compound	symmetry	case	functional	remark	result
BiScO4	Cmmm	-	GLLB-SC	-	directionally averaged hole effective mass (harmonic mean) 1.929 m0
HgBe2CdSe4	I-42m	-	TPSS	-	directionally averaged hole effective mass (harmonic mean) 0.259 m0
Al3GaSbPAs2	Imm2	Imm2 atomic arrangement with 100% mixed pairs	r²SCAN	-	directionally averaged hole effective mass (harmonic mean) 0.236 m0; energy difference ΔE with respect to the Amm2 ordered configuration 9.350 meV per atom
WTl3O3F3	R3	at a pressure of 2 GPa	BEEF-vdW	-	directionally averaged hole effective mass (harmonic mean) 2.622 m0
C10HgMn2O10	P-1	at a pressure of 4.5 GPa	r²SCAN	-	directionally averaged hole effective mass (harmonic mean) 2.726 m0
PtZrHfS6	P3m1	-	r2SCAN+D3(BJ)	doubtful	directionally averaged hole effective mass (harmonic mean) 0.988 m0
BeP2	P21/c	-	GLLB-SC	-	directionally averaged hole effective mass (harmonic mean) 0.446 m0
HgLi2SiSe3Te	Cc	-	rVV10	-	directionally averaged hole effective mass (harmonic mean) 0.576 m0
CTe2	Pbcn	at 1 GPa	rSCAN	-	directionally averaged hole effective mass (harmonic mean) 0.268 m0
Mo2InCsO8	P-3m1	ε_[11-20] = -1.2%, uniaxial	PBEsol	doubtful	directionally averaged hole effective mass (harmonic mean) 3.273 m0
CuNa4Cl5	R3m	-	PBEsol	-	directionally averaged hole effective mass (harmonic mean) 1.678 m0
VHfO4	C2/m	+2.4% (001) biaxial strain, out-of-plane dimension fixed	r²SCAN	doubtful	directionally averaged hole effective mass (harmonic mean) 3.779 m0
SnGe5SeTe5	Cm	-	r²SCAN	doubtful	directionally averaged hole effective mass (harmonic mean) 0.246 m0
CH6BF4N3	R3m	-	LDA	doubtful	directionally averaged hole effective mass (harmonic mean) 4.044 m0
Sr2OPo	P4/nmm	-	r²SCAN	-	directionally averaged hole effective mass (harmonic mean) 0.615 m0; isotropic shear modulus μ (Hill approximation) 21.20 GPa; modulus of elasticity (Hill average) 54.84 GPa; C11 73.82 GPa; C12 58.13 GPa
CdPbSe2	Pmc21	-	AM05	-	directionally averaged hole effective mass (harmonic mean) 0.606 m0
AgC6F5	Cmcm	+2.25% shear strain between [001] and [100]	rev-vdW-DF2	-	directionally averaged hole effective mass (harmonic mean) 0.972 m0; strain energy per atom 0.075 meV per atom; tangential stress 0.077 GPa
GaAl3B2N6	P3m1	at 2.5 GPa	r²SCAN	-	directionally averaged hole effective mass (harmonic mean) 0.807 m0
C16H20S2	P-1	-	v2-sregTM	doubtful	directionally averaged hole effective mass (harmonic mean) 3.276 m0
Ga4BP5	R3m	at a pressure of 6 GPa	r2SCAN+D3(BJ)	-	directionally averaged hole effective mass (harmonic mean) 0.244 m0
MoMgN2	P63mc	-	WC	doubtful: the gap is so narrow that the bands may be inverted	directionally averaged hole effective mass (harmonic mean) 0.684 m0
Na2InBiI6	R3	-1% biaxial strain in the (0001) plane	PBEsol	-	directionally averaged hole effective mass (harmonic mean) 0.338 m0; strain energy per atom 0.399 meV per atom; average in-plane stress (σxx + σyy)/2 (tensile > 0) -0.138 GPa
UO2Cl2	R-3m	-	HSE06+D3(BJ)	doubtful	directionally averaged hole effective mass (harmonic mean) 2.679 m0
PdSrBr6	R-3	-	TASK	doubtful	directionally averaged hole effective mass (harmonic mean) 3.586 m0